Formula  Symmetry  Case  Functional  Remark  net magnetic moment μ [Bohr magnetons per atom]
IrCo4Pt  #164  (11-20) surface plane, d_slab = 7.8 Å  GAM  -  1.42
HfVS2Se2  #8  nanosheet, 1-layer-thick film  HSE06+D3(BJ)  -  0.19
TlCrO2Cl2  #25  nanosheet, number of layers: 2  r2SCAN+rVV10  -  0.50
Fe3CoNi3  #160  (11-20) surface plane, d_slab = 6.2 Å  DFT-r2SCAN  -  1.87
Sc3FeIn3Ge2  #189  (10-10) surface plane, d_slab = 6.1 Å  DFT-r2SCAN  -  0.24
GdGa2  #191  (11-20) surface plane, d_slab = 8.4 Å  DFT-PBEsol  -  2.43
Nb2Mn2FeAl  Cmcm  -  DFT-PBEsol  -  0.47
CrPtNi6  #69  -  HISS  -  1.05
Mn2Fe2PdNi5  #47  -  WC  -  1.39
CrFe5Ni6  C2/m  (100) surface, 12.1 Å film  BEEF-vdW  doubtful  1.10
Mo2Co3Rh3  Pm  -  DFT-HSE06  -  0.49
double perovskite strontium copper tungstate  -  (1 0 0) surface plane, d_slab = 10.7 Å  DFT-PBEsol  -  0.10